compound & space group & system & method & remark & result \\
\hline
Pu$_2$Co & P$\bar{6}$2m & - & PBEsol & - & density of states within about 0.2 eV of the Fermi energy 3.404 states/eV per atom; spin polarisation near the Fermi level 71.24 %; largest local magnetic moment (spin contribution) 4.755 μ_B \\
PtRuNiSi₃ & Pm, no. 6 & - & HSE06 & doubtful: it includes the strain energy of another functional's geometry & ΔE$_f$ -0.6 eV atom⁻¹ \\
p-chloranil (C$_6$Cl$_4$O$_2$) & - & -0.75% (001) biaxial strain & rVV10 & - & calculated E$_g$ (direct) 1.317 eV \\
LaPtPd$_2$Ga$_2$ & Cmmm & - & PBEsol+DMFT & - & largest persistent d-electron local moment in the paramagnet 0.020 μ_B; max. instantaneous d moment 0.742 μ_B; QP mass enhancement 1.011 \\
Sr$_3$SnH$_2$ & Cmcm & - & PBEsol & - & incompressibility 30 GPa \\
CuPtI$_6$ & C2/m & - & SG4 & - & calculated E$_{gap}$ 0.0 eV \\
V$_4$ZnAlC$_2$ & P$\bar{6}$m2 & [1$\bar{1}$00] axis strained uniaxially by +3% & CHGNet 0.3.0 (machine-learned potential) & - & E$_{strain}$ 4.257 meV/atom; uniaxial stress (+ tensile, − compressive) 3.788 GPa \\
Li$_2$CaPH & Cmcm & same cell size and shape as Li$_2$SrPH & HSE06 & - & calculated E$_{gap}$ 1.8 eV \\
Cu2HgPbSeTe3 & Cm & - & r2SCAN & - & calculated E$_{gap}$ 0.0 eV \\
In$_3$Te$_2$ & R$\bar{3}$m & at 3 gigapascals & LDA & - & density of states within about 0.2 eV of the Fermi energy 0.325 states/eV per atom \\
YInCO & P63mc & - & SevenNet-l3i5 (machine-learned potential) & - & shear modulus (VRH average) 49.91 GPa; VRH Young's modulus 130.2 GPa; elastic tensor component C$_{11}$ 195.9 GPa; elastic tensor component C$_{12}$ 79.67 GPa; elastic tensor component C$_{13}$ 65.78 GPa; elastic tensor component C$_{33}$ 182.8 GPa \\
BaCu2Si & Pmmn & - & r2SCAN & - & ΔE$_f$ -0.3 eV atom⁻¹ \\